[r2SCAN on HSE06 geometries] wurtzite zinc(II) oxide, substitutional In impurity at the Zn site complexed with a missing Zn atom (In_Zn–V_Zn), charge 0, spin 1/2, about C1 symmetry, nucleus: Zn with 4 O at 1.96 to 1.98 Å, 4.8 Å from the atom with the most spin (remark: the isotropic part lacks core polarization): a_iso(⁶⁷Zn) = -3.54 MHz, Zn-67 anisotropic HFCC A_dip (A∥ = A_iso + 2A_dip) = 0.46 MHz
[PBEsol on HSE06 geometries] indium gallium zinc oxide [P2/m, No. 10], substitutional Al impurity at the Ga site complexed with a missing Ga atom (Al_Ga–V_Ga), Ga and Zn ordered in rows, charge -2, spin 1/2, about Cs symmetry, nucleus: Zn with 5 O at 1.99 to 2.08 Å, 2.08 Å from the atom with the most spin, mean of 2 alike (remark: the isotropic part lacks core polarization): a_iso(⁶⁷Zn) = -9.87 MHz, Zn-67 anisotropic HFCC A_dip (A∥ = A_iso + 2A_dip) = -0.64 MHz